First-principles data

- Al₃AsGaP₃ [#160], [0001] axis strained uniaxially by +2%: DFT-PBEsol a 3.883 angstrom, unit-cell edge length c 38.99 angstrom, calculated density 3.116 g/cm³, mean nearest-neighbour distance 2.389 angstrom, shortest P–X distance (X in the first shell) 2.381 angstrom, maximum first-shell P–neighbour separation r_max 2.395 angstrom
- VS2, sheet, +1.2% biaxial strain in its plane: PW91 work function Φ 5.60 eV
- CN₂Nb₂Ta [#5]: PET-OMat-S (machine-learned potential) bulk modulus B 307 GPa
- Ga2AlB3N6 [P-6]: PET-OMAD-S+D3(BJ) (machine-learned potential) lowest optical phonon frequency at Γ (imaginary shown as negative) -194.9 1/cm
- CuSi₄Ti₂Zn [#115]: DFT-PBEsol a 3.565 angstrom, unit-cell edge length c 8.545 angstrom, calculated density 5.152 g/cm³, mean nearest-neighbour distance 2.519 angstrom, shortest Cu–X distance (X in the first shell) 2.483 angstrom, maximum first-shell Cu–neighbour separation r_max 2.521 angstrom
- NbSSe₃W [#156]: DFT-r2SCAN near-Fermi-level density of states (DOS, window half-width ≈ 0.2 eV) 0.470 states/eV per atom
- As₂PbSn [#160], +1.6% (0001) biaxial strain: PBE+D3(BJ) average volume per atom 34.3 Å³/atom
- CaCd₄Sb₄Ti [#10], [010] axis strained uniaxially by -1.2%: PET-OMat-S (machine-learned potential) E_strained − E_unstrained 0.310 meV atom⁻¹, σ (uniaxial, tension positive) -0.261 GPa